formula & symmetry & method & formation energy [eV/atom] \\
\hline
Y$_{8}$Si$_{11}$ & Imm2, orthorhombic & GGA-PBEsol & -0.8 \\
Sc3Si & P42/n & r²SCAN & -0.5 \\
Li$_{3}$Ba$_{3}$In & Cmcm, orthorhombic & r²SCAN & -0.2 \\
Ag4In3Sb(SeO4)8 & C2/m & r²SCANh & -0.8 \\
orthorhombic Ni$_{4}$Nb$_{2}$O$_{9}$ & Pbcn, orthorhombic & r²SCAN+rVV10 & -2.0 \\
Ga4SnSb2Te & I-4 & r²SCAN+rVV10 & -0.2 \\
Ba$_{2}$GeAs$_{2}$ & P2$_{1}$/c, monoclinic & r²SCAN+rVV10 & -1.1 \\
CaTi$_{2}$O$_{5}$ & Pmmn, orthorhombic & HSE & -3.3 \\
Bi3ScO6 & R-3 & r²SCAN & -1.8 \\
Ta2VB2 & P4/mbm & r²SCAN & -0.8 \\
SmCoGe & Pnma & r²SCAN & -0.6 \\
PbIBr$_{2}$ & C2/m, monoclinic & optB86b-vdW & -0.6 \\
FeCoGa$_{4}$ & I4/mmm, tetragonal & r²SCAN & -0.2 \\
Sr$_{2}$CrMoO$_{6}$ & C2/m, monoclinic & r²SCAN+U & -2.7 \\
Ti3VMo & P21/m & r²SCAN & -0.1 \\
Ca5Si2N6 & C2/c & r²SCAN+rVV10 & -1.4 \\